Formula	Space group	System	Functional	Remark	Result
(Al + Cl)-doped rutile TiO2 (16-f.u. cell, 1 Ti replaced with Al, 1 O replaced with Cl)	-	lowest arrangement found, stress-free, space group Cm, the ideal rutile cell's axes a ≤ b	PBEsol	not checked against measurements; the rutile cell can't hold a distortion that may lower it; the cell is polar, so this may be a frozen ferroelectric's response; undoped rutile TiO2 comes out much too soft; includes local shifts around the defects	ionic polarization from formal charges 5.6 μC/cm²
bare Mo(110) surface	-	ordered monolayer of the alkyne C10H18 (R-C≡CH → RCC* + ½ H2, R = octyl), 4.09 molecules per nm², 2 per cell	r2SCAN+rVV10 on rev-vdW-DF2 geometries	not checked against measurements	reaction energy per molecule (from the uncoated surface and the gas, negative if favourable) -4.24 eV; work function of the uncoated surface 4.77 eV
InGaZnO4 in the amorphous state	-	24 Zn atoms, defect-free, quenched sample 7	r2SCAN	such values missed their lab check; a learned potential made the glass	mean size of the quadrupole coupling C_Q of ⁶⁷Zn (over all) 21.1 MHz; mean size of the quadrupole coupling C_Q of ⁶⁷Zn (over the 17 bonded to 4 O) 21.7 MHz; mean size of the quadrupole coupling C_Q of ⁶⁷Zn (over the 5 bonded to 5 O) 19.7 MHz
K4P3	Cmcm, no. 63	r2SCAN structure, axes a < b < c	HSE06 + Boltzmann transport with a constant mean free path	the same calculation in r2SCAN missed its lab check; without dispersion, so weakly bound layers or chains may lie too far apart; a component's sign depends on the scattering that is assumed; so anisotropic that a polycrystal's value can lie far from the mean; numerically unsure, as it hardly conducts in one direction	ordinary weak-field Hall coefficient at 295 K (negative if electron-like) (field along a) 134 ×10⁻¹⁰ m³/C; ordinary weak-field Hall coefficient at 295 K (negative if electron-like) (field along b) -0.832 ×10⁻¹⁰ m³/C; ordinary weak-field Hall coefficient at 295 K (negative if electron-like) (field along c) -4.14 ×10⁻¹⁰ m³/C; ordinary weak-field Hall coefficient at 295 K (negative if electron-like) (averaged over directions) 43.2 ×10⁻¹⁰ m³/C